First-principles data

amorphous SiO2 with 1.4 free OH per nm², one impact of a neutral 25 eV Cl atom, incident along the normal, on a line that passes 0.34 Å from O 0.6 Å below the top and 1.46 Å from Si 1.2 Å below the top, slab at 0 K by r2SCAN molecular dynamics (remark: one trajectory, not a mean; a learned potential made the glass) => r_min(projectile–H) over the trajectory 2.64 angstrom, r_min(projectile–O) over the trajectory 1.37 angstrom, r_min(projectile–Si) over the trajectory 1.88 angstrom, maximum O recoil energy in the slab 13.01 eV, maximum Si recoil energy in the slab 1.35 eV, maximum H recoil energy in the slab 0.32 eV